At the the study of a defect in HSE06 (on r2SCAN+rVV10's structures) level, a Br-on-Se substitution (Br_Se) in BaZnTiSe4 (#125) shows a HSE06 depth of the defect's deepest level from the nearer band edge of 1.22 eV and an E_C − E_D of the dopant (HSE06) of 1.22 eV.